First-principles data

Within r2SCAN meta-GGA, Zn3NiSc (Pm-3m, cubic) is found to have a Sc 3d partial density of states at the Fermi level per eV per Sc atom of 1.26, a Ni 3d partial density of states at the Fermi level per eV per Ni atom of 0.44 and a Zn 3d partial density of states at the Fermi level per eV per Zn atom of 0.014.
BaCaAu4In2 (R-3m) was studied in r2SCAN meta-GGA, where its Ba 5d partial density of states at the Fermi level per eV per Ba atom equals 0.57, its Ca 3d partial density of states at the Fermi level per eV per Ca atom equals 0.30, its Au 5d partial density of states at the Fermi level per eV per Au atom equals 0.076, its In 5s partial density of states at the Fermi level per eV per In atom equals 0.071 and its In 5p partial density of states at the Fermi level per eV per In atom equals 0.87.
Within r2SCAN meta-GGA, HfCo4As2 (P42/mnm) is found to have a Hf 5d partial density of states at the Fermi level per eV per Hf atom of 0.23, a Co 3d partial density of states at the Fermi level per eV per Co atom of 0.46, an As 4s partial density of states at the Fermi level per eV per As atom of 0.009 and an As 4p partial density of states at the Fermi level per eV per As atom of 0.079.
Ga3Mn5 (Cmmm, orthorhombic) was studied in r2SCAN meta-GGA, where its Mn 3d partial density of states at the Fermi level per eV per Mn atom equals 0.65, its Ga 4s partial density of states at the Fermi level per eV per Ga atom equals 0.030 and its Ga 4p partial density of states at the Fermi level per eV per Ga atom equals 0.27.
Within r2SCAN meta-GGA, CrW2Ti (F-43m, cubic) is found to have a Ti 3d partial density of states at the Fermi level per eV per Ti atom of 0.87, a W 5d partial density of states at the Fermi level per eV per W atom of 0.48 and a Cr 3d partial density of states at the Fermi level per eV per Cr atom of 1.16.
Within r2SCAN meta-GGA, Zn4Au3MgLa2 (P-4m2, tetragonal) is found to have a La 5d partial density of states at the Fermi level per eV per La atom of 1.20, a La 4f partial density of states at the Fermi level per eV per La atom of 0.14, an Au 5d partial density of states at the Fermi level per eV per Au atom of 0.077 and a Zn 3d partial density of states at the Fermi level per eV per Zn atom of 0.008.
Within r2SCAN meta-GGA, Ga2Ni9S2 (I-4m2, tetragonal) is found to have a Ni 3d partial density of states at the Fermi level per eV per Ni atom of 0.70, a Ga 4s partial density of states at the Fermi level per eV per Ga atom of 0.084, a Ga 4p partial density of states at the Fermi level per eV per Ga atom of 0.087 and a S 3p partial density of states at the Fermi level per eV per S atom of 0.39.
Within r2SCAN meta-GGA, La5Pd2Al3 (Cmcm) is found to have a La 5d partial density of states at the Fermi level per eV per La atom of 0.90, a La 4f partial density of states at the Fermi level per eV per La atom of 0.094, a Pd 4d partial density of states at the Fermi level per eV per Pd atom of 0.19 and an Al 3p partial density of states at the Fermi level per eV per Al atom of 0.51.